Computed values

1. MgY3N in Pm-3m, no. 221: r2SCAN+rVV10 total magnetic moment per atom 0.00 μB/atom
2. MnGeO4 in Cmmm, no. 65: r²SCAN total magnetic moment per atom 0.00 μB/atom
3. InHf4N in P2/m, no. 10: r²SCAN total magnetic moment per atom 0.00 μB/atom
4. Cs5Th4Ir12Si8B4 in Cmmm: r2SCAN+rVV10 (remark: the magnetic order is undecided) total magnetic moment per atom 0.02 μB/atom
5. Sr8O9 in Pmma, no. 51: r²SCAN total magnetic moment per atom 0.00 μB/atom
6. Sn2Ti4C3 in P-3m1, no. 164: r²SCAN total magnetic moment per atom 0.00 μB/atom
7. Cu2SeS in P-3m1, no. 164: r²SCAN total magnetic moment per atom 0.00 μB/atom
8. Be3CdTe4 in P-43m, no. 215: r2SCAN+rVV10 total magnetic moment per atom 0.00 μB/atom
9. AuCa in Pnma, no. 62: r²SCAN total magnetic moment per atom 0.00 μB/atom
10. CuNdLi2OSe2 in P4/nmm, no. 129: r2SCAN+rVV10 (remark: 4f moments left out) total magnetic moment per atom 0.00 μB/atom
11. Cd2Rb2AsI3 in P-4m2, no. 115: r2SCAN+rVV10 total magnetic moment per atom 0.00 μB/atom
12. Nb4Ba4Cs5O16 in Cmcm, no. 63: r2SCAN+rVV10 total magnetic moment per atom 0.00 μB/atom
13. PrHSe in P63/mmc, no. 194: r²SCAN (remark: 4f moments left out) total magnetic moment per atom 0.00 μB/atom
14. Rb4CaF6 in R-3c: r2SCAN+rVV10 total magnetic moment per atom 0.00 μB/atom
15. Ga2S3 in Cmc21: HSEsol total magnetic moment per atom 0.00 μB/atom
16. ZrTi3O8 in Pca21: r²SCAN total magnetic moment per atom 0.00 μB/atom
17. KPtGa4Ge2 in P4/mmm: r2SCAN+rVV10 total magnetic moment per atom 0.00 μB/atom
18. MoNbTi in P3m1, no. 156: GGA-PBEsol total magnetic moment per atom 0.00 μB/atom
19. SrSiO3 in Pm-3m: r²SCAN total magnetic moment per atom 0.00 μB/atom
20. Al8Ga5MgSr3Li3N16 in P1, no. 1: r²SCAN total magnetic moment per atom 0.00 μB/atom
21. PtZr4C2Cl3 in C2/m: r²SCAN total magnetic moment per atom 0.00 μB/atom
22. PtTl2 in I4/mcm: r2SCAN+rVV10 total magnetic moment per atom 0.00 μB/atom
23. AlBiO3 in I4/m, no. 87: r2SCAN+rVV10 total magnetic moment per atom 0.00 μB/atom
24. NiNdB in P4/nmm, no. 129: r2SCAN+rVV10 (remark: 4f moments left out; the magnetic order is undecided) total magnetic moment per atom 0.00 μB/atom
25. SnCaTe2 in P4/mmm, no. 123: r2SCAN+rVV10 total magnetic moment per atom 0.00 μB/atom
26. Bi4Cu2Te in R-3m, no. 166: r2SCAN+rVV10 total magnetic moment per atom 0.00 μB/atom
27. RhPtSb2 in Pnnm: r²SCAN total magnetic moment per atom 0.00 μB/atom
28. AlFePt2 in P4/mmm, no. 123: r²SCAN total magnetic moment per atom 0.00 μB/atom
29. wadsleyite (Mg2SiO4) in Imma: r²SCAN total magnetic moment per atom 0.00 μB/atom
30. GaAl4S8 in F-43m: r2SCAN+rVV10 total magnetic moment per atom 0.00 μB/atom
31. Ni3ZnGa3Sn in R-3m: r²SCAN total magnetic moment per atom 0.00 μB/atom
32. AcOF in R-3m, no. 166: r²SCAN total magnetic moment per atom 0.00 μB/atom